{"compound": "Au2 Ca1 Ga1 Ge1(100) surface", "space_group": "P4/nmm", "system": "8.6 Å thick film", "method": "v2-sregTM", "electron work function [eV]": 3.94}
{"compound": "Au2 Ba1 Mg1", "system": "(11-20)-oriented film, ~14 Å thick, indexed on the ordered crystal's axes, outermost Au replaced by Cu", "method": "r²SCAN", "electron work function [eV]": 2.94}
{"compound": "Nb1 Sn2(101) surface", "space_group": "I4/mcm", "system": "10.8 Å thick film", "method": "optPBE-vdW", "electron work function [eV]": 4.44}
{"compound": "Co1 Ni1 Pt2(100) surface", "space_group": "I4/mmm", "system": "7.5 Å thick film", "method": "GGA-PBEsol", "electron work function [eV]": 5.32}
{"compound": "WSTe", "space_group": "R3m", "system": "sheet, 4 layers", "method": "LDA", "remark": "doubtful", "electron work function [eV]": 3.41}
{"compound": "β-zirconium monosilicide(100) surface", "system": "7.5 Å thick film", "method": "HSE", "electron work function [eV]": 3.98}
{"compound": "Hf1 In6 Ti5(001) surface", "space_group": "Immm", "system": "19.0 Å thick film", "method": "HSE", "electron work function [eV]": 4.19}
{"compound": "Co4 Ni1 Pd1(11-20) surface", "space_group": "P3m1", "system": "7.6 Å thick film", "method": "SOGGA", "electron work function [eV]": 4.50}
{"compound": "Ga2 La1 Si2(11-20) surface", "space_group": "P-3m1", "system": "12.8 Å thick film", "method": "r²SCAN+SOC", "electron work function [eV]": 3.76}
{"compound": "Pd5 Se2 Sn1", "system": "freestanding sheet", "method": "r²SCAN", "electron work function [eV]": 4.99}
{"compound": "TaPt2", "system": "(001) film, about 10 Å thick", "method": "HSE", "electron work function [eV]": 5.02}
{"compound": "ZrTi4Ir", "space_group": "C2/m", "system": "(010) surface, 4.5 Å film", "method": "r²SCAN+SOC", "electron work function [eV]": 4.11}
{"compound": "Ta5Rh4Pt", "space_group": "P4/mmm", "system": "(110) surface, 6.0 Å film", "method": "r²SCAN+D3(BJ)+SOC", "electron work function [eV]": 4.52}
{"compound": "O1 Ti6(010) surface", "space_group": "Cmmm", "system": "8.1 Å thick film", "method": "GGA-PBEsol", "electron work function [eV]": 3.56}
{"compound": "Co3PdNi2", "space_group": "P-6m2", "system": "(11-20) surface, 3.8 Å film", "method": "r²SCAN", "electron work function [eV]": 4.41}
{"compound": "Co1 Ru2 Sc3", "system": "(110)-oriented film, approx. thickness: 9 Å, orientation: {110} (parent cubic basis), substitution: Mg for outermost Co", "method": "BEEF-vdW", "electron work function [eV]": 4.18}
{"compound": "Se4 Te1 V1", "space_group": "C2/m", "system": "freestanding sheet, 3-layer slab", "method": "r²SCAN+D3(BJ)", "electron work function [eV]": 5.68}
{"compound": "Ru2 Ti3(101) surface", "space_group": "P4/mmm", "system": "9.0 Å thick film", "method": "GGA-PBEsol", "electron work function [eV]": 3.88}
{"compound": "Se4 Te2 Zr3", "system": "freestanding sheet", "method": "LDA", "electron work function [eV]": 5.28}
{"compound": "Ag3 Sc2(110) surface", "space_group": "I4/mmm", "system": "4.9 Å thick film", "method": "r²SCAN", "electron work function [eV]": 3.78}
{"compound": "In4 Sn5(010) surface", "space_group": "C2/m", "system": "9.6 Å thick film", "method": "r²SCAN+SOC", "electron work function [eV]": 4.09}
{"compound": "Au2 In1 Mg3(101) surface", "space_group": "P4/mmm", "system": "12.5 Å thick film", "method": "GGA-PBEsol", "electron work function [eV]": 3.98}
{"compound": "Ge2 Mo1 Si4 Ti2", "system": "(001)-oriented film, with a thickness of about 13 Å, orientation given in the ordered crystal's own axes", "method": "GGA-PBEsol", "electron work function [eV]": 3.80}
{"compound": "V3Au2", "space_group": "I4/mmm", "system": "(110) surface, 6.5 Å film", "method": "GGA-PBEsol", "electron work function [eV]": 4.77}